DFT results

With r²SCAN-D4/SMD//B3LYP-D4 with no outer waters, we obtain for the aqueous conversion of [Ti(C2O4)2(H2O)3] (pentagonal bipyramidal, singlet, ligand bound by 4 carboxyl O) to [TiO(C2HO4)2(H2O)2] (pentagonal bipyramidal, singlet, ligand bound by 4 carboxyl O, protonated at carboxyl O ×2) (balanced by liquid water; ligand, in any protonation state: oxalate) (remark: not checked against measurements) a standard Gibbs energy change at 25 °C of 23.0 kJ/mol.

Calculations on the aqueous conversion of [Si(C9H6NO)(OH)4]⁻ (trigonal bipyramidal, singlet, ligand bound by 1 phenolic O) to [Si(C9H6NO)(OH)4]⁻ (octahedral, singlet, ligand bound by 1 phenolic O and 1 ring N) (ligand, in any protonation state: 8-hydroxyquinolinate) with LC-ωPBE-D3(BJ)/SMD//B3LYP-D4 with no outer waters (remark: not checked against measurements) yield a standard Gibbs energy change at 25 °C of 0.7 kJ/mol.

Calculations on the aqueous conversion of [Y(C4H5O6)(H2O)6]²⁺ (dodecahedral, singlet, ligand bound by 1 alcohol OH and 1 carboxyl O, protonated at alcohol O, carboxyl O and coordinated alcohol O) to [Y(C4H5O6)(H2O)5]²⁺ (dodecahedral, singlet, ligand bound by 2 alcohol OH and 1 carboxyl O, protonated at carboxyl O and coordinated alcohol O ×2) (balanced by liquid water; ligand, in any protonation state: L-tartrate) with LC-ωPBE-D3(BJ)/SMD//B3LYP-D4 with no outer waters (remark: not checked against measurements) yield a standard Gibbs energy change at 25 °C of 11.8 kJ/mol.

With r²SCAN-D4/SMD//B3LYP-D4 with no outer waters, we obtain for the aqueous conversion of [Ru(C2HO4)(H2O)5]⁺ (octahedral, singlet, ligand bound by 1 carboxyl O, protonated at carboxyl O) to [Ru(C2HO4)(H2O)4]⁺ (octahedral, singlet, ligand bound by 2 carboxyl O, protonated at carboxyl O) (balanced by liquid water; ligand, in any protonation state: oxalate) (remark: not checked against measurements) a standard Gibbs energy change at 25 °C of -0.2 kJ/mol.

With LC-ωPBE-D3(BJ)/SMD//B3LYP-D4 with no outer waters, we obtain for the aqueous conversion of [Ba(H3SiO4)(H2O)8]⁺ (capped square antiprismatic, singlet, ligand bound by 1 OH, protonated at O ×2 and coordinated O) to [Ba(H3SiO4)(H2O)6]⁺ (dodecahedral, singlet, ligand bound by 1 O and 1 OH, protonated at O ×2 and coordinated O) (balanced by liquid water; ligand, in any protonation state: silicate) (remark: not checked against measurements) a standard Gibbs energy change at 25 °C of -4.4 kJ/mol.

Calculations on the aqueous conversion of [Bi(C2H4NO2)(OH)(H2O)3]⁺ (pentagonal pyramidal, singlet, ligand bound by 1 amine N and 1 carboxyl O) to [Bi(C2H4NO2)(OH)(H2O)]⁺ (seesaw, singlet, ligand bound by 1 amine N and 1 carboxyl O) (balanced by liquid water; ligand, in any protonation state: glycinate) with PBE0-D3(BJ)/SMD//B3LYP-D4 with no outer waters (remark: not checked against measurements) yield a standard Gibbs energy change at 25 °C of -3.0 kJ/mol.

With LC-ωPBE-D3(BJ)/SMD//B3LYP-D4 with no outer waters, we obtain for the aqueous conversion of [Bi(C6H4O7)(H2O)3]⁻ (distorted pentagonal pyramidal, singlet, ligand bound by 1 alcohol O and 2 carboxyl O) to [Bi(C6H4O7)(H2O)2]⁻ (square pyramidal, singlet, ligand bound by 1 alcohol O and 2 carboxyl O) (balanced by liquid water; ligand, in any protonation state: citrate) (remark: not checked against measurements) a standard Gibbs energy change at 25 °C of -13.0 kJ/mol.

With ωB97M-V/SMD//B3LYP-D4 with no outer waters, we obtain for the aqueous conversion of [Ce(C2H4O7P2)(H2O)4]⁻ (roughly pentagonal bipyramidal, doublet, ligand bound by 3 phosphoryl O, protonated at alcohol O) to [Ce(C2H5O7P2)(OH)(H2O)3]⁻ (octahedral, doublet, ligand bound by 2 phosphoryl O, protonated at alcohol O and phosphoryl O) (balanced by liquid water; ligand, in any protonation state: 1-hydroxyethane-1,1-diphosphonate) (remark: not checked against measurements) a standard Gibbs energy change at 25 °C of 11.8 kJ/mol.